Computed values

compound	case	theory	remark	result
initially bare Si(111), with adatoms and rest atoms (2×2), after adsorbing 3.9 Br per nm²	reaction 1/2 Br2(g) → Br(surface), 1.53 nm² cell	HSE06//r2SCAN+rVV10	r2SCAN+rVV10 missed its lab check on metals	mean reaction energy (from zero up to this coverage) -2.31 eV; mean reaction energy (from 2.6 per nm² up to this coverage) -2.29 eV
4H-SiC(11-20) with 18.6 F per nm² adsorbed onto the initially bare surface	reaction 1/2 F2(g) → F(surface), periodic surface cell, 1.07 nm² in area	HSE06//r2SCAN+rVV10	r2SCAN+rVV10 missed its lab check on metals; a rebuilt layer, which a real surface needn't reach	mean reaction energy (from zero up to this coverage) -4.09 eV; mean reaction energy (from 14.9 per nm² up to this coverage) -3.33 eV
initially bare CoSi2(111), ending in a Si-Co-Si trilayer, after adsorbing 12.8 N per nm²	reaction NH3(g) → N(surface) + 3/2 H2(g), 1.10 nm² cell	r2SCAN+rVV10	not checked against measurements; a rebuilt layer, which a real surface needn't reach	mean reaction energy (from zero up to this coverage) -0.45 eV
clean Ir(111) surface after uptake of 11.8 O atoms/nm²	reaction O(g) → O(surface), periodic surface cell, 0.76 nm² in area	RPBE//r2SCAN+rVV10	r2SCAN+rVV10 missed its lab check; a rebuilt layer, which a real surface needn't reach	mean reaction energy (from zero up to this coverage) -3.85 eV
clean Ta(110) surface after uptake of 3.3 O atoms/nm²	reaction H2O(g) → O(surface) + H2(g), periodic surface cell, 0.92 nm² in area	rev-vdW-DF2//r2SCAN+rVV10	r2SCAN+rVV10 missed its lab check	mean reaction energy (from zero up to this coverage) -2.70 eV
clean Nb(110) surface after uptake of 3.3 S atoms/nm²	reaction H2S(g) → S(surface) + H2(g), periodic surface cell, 0.92 nm² in area	r2SCAN+rVV10	this method missed its lab check	mean reaction energy (from zero up to this coverage) -3.62 eV
hydroxylated MgO(111) surface (13.1 bridging OH per nm²) after substitution of 6.6 OH per nm² with Br	reaction OH(surface) + 1/2 Br2(g) → Br(surface) + 1/2 O2(g) + 1/2 H2(g), periodic surface cell, 0.92 nm² in area	RPBE//r2SCAN+rVV10	not checked against measurements; a rebuilt layer, which a real surface needn't reach	mean reaction energy (from zero up to this coverage) 2.08 eV
initially bare hexagonal La2O3(0001), after adsorbing 7.5 HBr per nm²	reaction HBr(g) → HBr(surface, split or whole), 1.20 nm² cell	r2SCAN+rVV10	not checked against measurements; a rebuilt layer, which a real surface needn't reach	mean reaction energy (from zero up to this coverage) -2.27 eV; mean reaction energy (from 5.8 per nm² up to this coverage) -2.19 eV